Computed values

formula  space group  theory  result
monoclinic CoH6C4O6  P2_1/c  r2SCAN+rVV10  ρ_calc 2.37 g/cm^3; energy relative to competing phases 151 meV per atom; cohesive energy E_c 4.77 eV per atom
monoclinic As3Te6Y  P2_1/m  r2SCAN+rVV10  ρ_calc 5.97 g/cm^3; energy relative to competing phases 50 meV per atom; cohesive energy E_c 3.24 eV per atom
PtCu3  Pm-3m  r²SCAN  ρ_calc 12.81 g/cm^3; energy relative to competing phases -21 meV per atom; cohesive energy E_c 4.50 eV per atom; electronic DOS g(E_F) 0.39 per eV per atom
orthorhombic CaO3Tc  Pnma  r²SCAN  ρ_calc 5.33 g/cm^3; energy relative to competing phases -56 meV per atom; cohesive energy E_c 5.81 eV per atom
triclinic Ba2O24Ti11  P1  r2SCAN+U  ρ_calc 4.35 g/cm^3; energy relative to competing phases 28 meV per atom
orthorhombic CSiTa3  Pnma  r²SCAN  ρ_calc 13.58 g/cm^3; energy relative to competing phases 72 meV per atom; cohesive energy E_c 7.85 eV per atom; electronic DOS g(E_F) 0.33 per eV per atom
Y6Ni2Rh  Immm  r²SCAN  ρ_calc 5.82 g/cm^3; energy relative to competing phases 37 meV per atom; cohesive energy E_c 4.75 eV per atom; electronic DOS g(E_F) 0.79 per eV per atom
tetragonal Cu4MnSe4  I-42m  r²SCAN  ρ_calc 5.95 g/cm^3; energy relative to competing phases 22 meV per atom; cohesive energy E_c 3.56 eV per atom; electronic DOS g(E_F) 0.47 per eV per atom